compound  system  theory  result
gaseous In(tfac)3  tfac: trifluoroacetylacetonato  PBE0-D3(BJ)  μ 3.65 D; HOMO energy, E$_{HOMO}$ -7.50 eV; theoretical HOMO/LUMO gap, ΔE$_H$-L 5.23 eV; E$_{ZPVE}$ 708.4 kJ mol⁻¹; standard-state entropy at 298 K 868 J/(mol K); harmonic frequency of the strongest IR band 1679 cm^-1
gaseous PhSH  name: benzenethiol  ωB97M-V without VV10//ωB97X-D3(BJ)  dipole moment μ 1.05 D